DFT results

* InAs (F-43m) at a substitutional Si doping level of 2.8×10²⁰ cm⁻³ (In-site dopant fraction x = 1.56%), periodic array of neutral dopants, at the undoped r2SCAN+rVV10 lattice, no spin-orbit coupling: LAK on r²SCAN geometries (remark: not checked against measurements; the sampled k-points may miss some valleys) Fermi level above the conduction band edge (undoped host with as many electrons in jellium) 1.072 eV
* InAs (F-43m) at a substitutional S doping level of 2.8×10²⁰ cm⁻³ (As-site dopant fraction x = 1.56%), periodic array of neutral dopants, at the undoped r2SCAN+rVV10 lattice, no spin-orbit coupling: LAK on r²SCAN geometries (remark: not checked against measurements) Fermi level above the conduction band edge (undoped host with as many electrons in rigid bands) 1.073 eV, density of states at the Fermi level (undoped host with as many electrons in rigid bands) 1.8e+21 per eV per cm³
* bulk ZnO (P63mc) in which fluorine occupies 2.78% of the oxygen positions (impurity density 1.2×10²¹ cm⁻³), periodic array of neutral dopants, at the undoped r2SCAN lattice, no spin-orbit coupling: DFT-r2SCAN (remark: not checked against measurements) Fermi level above the conduction band edge 1.205 eV
* InGaZnO4 (R3m) with Sn on 25% of the Ga sites (3.1×10²¹ cm⁻³), crystal with Ga and Zn in separate layers, periodic array of neutral dopants, at the undoped r2SCAN lattice, no spin-orbit coupling: DFT-r2SCAN (remark: not checked against measurements) Fermi level above the conduction band edge (undoped host with as many electrons in jellium) 1.997 eV
* Si (Fd-3m) doped with 0.781 at.% substitutional Te (3.9×10²⁰ cm⁻³), periodic array of neutral dopants, at the undoped r2SCAN lattice, no spin-orbit coupling: HSE06 on r²SCAN geometries (remark: not checked against measurements) Fermi level above the conduction band edge (undoped host with as many electrons in jellium) 0.246 eV
* hexagonal SiC (4H, P6₃mc) with 1.0×10²¹ As atoms/cm³ occupying 2.08% of the Si positions, periodic array of neutral dopants, site beside 4 C (quasi-cubic), at the undoped r2SCAN lattice, site symmetry 3m, no spin-orbit coupling: LAK on r²SCAN geometries (remark: not checked against measurements; another form is close in energy, and other methods may prefer it) Fermi level above the conduction band edge 0.308 eV
* SiGe (F-43m) with P on 0.926% of the Si sites (2.2×10²⁰ cm⁻³), ordered alloy, periodic array of neutral dopants, at the undoped r2SCAN lattice, no spin-orbit coupling: TASK on r²SCAN geometries (remark: not checked against measurements) Fermi level above the conduction band edge 0.097 eV
* InGaZnO4 (R3m) with Ti on 4% of the Ga sites (4.9×10²⁰ cm⁻³), crystal with Ga and Zn in separate layers, periodic array of neutral dopants, at the undoped r2SCAN lattice, no spin-orbit coupling: DFT-r2SCAN (remark: not checked against measurements) Fermi level above the conduction band edge (undoped host with as many electrons in rigid bands) 0.788 eV, density of states at the Fermi level (undoped host with as many electrons in rigid bands) 1.1e+21 per eV per cm³
* Ta-substituted SnO2 (P42/mnm, 3.12% of the Sn sublattice, dopant concentration 8.6×10²⁰ cm⁻³), periodic array of neutral dopants, at the undoped r2SCAN lattice, no spin-orbit coupling: LAK on r²SCAN geometries (remark: not checked against measurements) Fermi level above the conduction band edge (undoped host with as many electrons in jellium) 1.076 eV
* 3C-SiC (F-43m) with P on 0.926% of the C sites (4.5×10²⁰ cm⁻³), periodic array of neutral dopants, at the undoped r2SCAN lattice, no spin-orbit coupling: DFT-r2SCAN (remark: not checked against measurements) Fermi level above the conduction band edge (undoped host with as many electrons in jellium) 0.305 eV
* 3C-SiC (F-43m) containing 1.8×10²¹ cm⁻³ of substitutional Bi_C (3.7% of the C sublattice), periodic array of neutral dopants, at the undoped r2SCAN lattice, no spin-orbit coupling: DFT-r2SCAN (remark: not checked against measurements) Fermi level above the conduction band edge (undoped host with as many electrons in rigid bands) 0.711 eV, density of states at the Fermi level (undoped host with as many electrons in rigid bands) 4.3e+21 per eV per cm³
* InGaZnO4 (R3m) with Ti on 25% of the Zn sites (3.1×10²¹ cm⁻³), crystal with Ga and Zn in separate layers, periodic array of neutral dopants, at the undoped r2SCAN lattice, no spin-orbit coupling: DFT-r2SCAN (remark: not checked against measurements; the band is ill-defined, so it's taken as rigid; dopant states pin the Fermi level, so the carrier count is an estimate) Fermi level above the conduction band edge 1.837 eV